First-principles data

crystal	symmetry	theory	formation energy [eV/atom]
BaMgAsH	P3m1	r2SCAN	-1.00